Calculated properties

compound  space group  lab value  theory  formation energy [eV/atom]
LaPt4Zn  P-6m2, No. 187  -  r2SCAN  -0.86
ordered Ba0.25Ca0.75Pd2  P3m1, No. 156  -  r2SCAN  -0.65
Rb2KAcCl6  P21/c, No. 14  -  r²SCAN+rVV10  -2.52
Pd8Zn2In  Immm  -  r2SCAN  -0.38
YPtAl4  Cmcm, No. 63  -  r2SCAN  -0.79
low clinoferrosilite (FeSiO3)  -  formation enthalpy -1195.1 kJ/mol (clinoferrosilite, 298.15 K)  r²SCAN+U  -2.48
Cs2PuCl6  P-3m1, No. 164  formation enthalpy -1982 kJ/mol, or -2.2824 eV/atom (single crystal, 298.15 K)  r²SCAN+rVV10  -2.35
Ta3Ru  P4/mmm, No. 123  -  r2SCAN  -0.31
HfTa2Ga  Cmcm, No. 63  -  r2SCAN  -0.27
Rh2Pt8Zn  C2/m, No. 12  -  r2SCAN  -0.14
NaBa3Sm3Si6O20  Ama2, No. 40  -  r2SCAN  -3.32
Sr2NiB10  Pbam, No. 55  -  r2SCAN  -0.44
CsV4Se8O24Cl  I4  -  r²SCAN+U  -1.46
Rb3Ca2Br6F  I4/mmm  -  r²SCAN+rVV10  -2.37
CaCo2O2(PO4)2  Fddd, No. 70  -  r²SCAN+U  -1.99
Na3(HSO4)(SO4)  P21/c  -  r2SCAN  -1.80
RbNa6SbO6  R-3m, No. 166  -  r2SCAN  -1.56
Sr3Pd6Bi2Sb  P-3m1  -  r2SCAN  -0.68
CsRbSiO2S  C2/m  -  r²SCAN+rVV10  -2.14
Y2Ni5Cu5  Pmmm  -  r2SCAN  -0.25
Rb2K3CuAs2  P63/mmc, No. 194  -  r²SCAN+rVV10  -0.42
Ti4TaRh5  P4/mmm  -  r2SCAN  -0.74
Cs2Tl3InBr6  C2/m, No. 12  -  r²SCAN+rVV10  -1.23
HgAlSe2  I4/mcm, No. 140  -  r²SCAN+rVV10  -0.62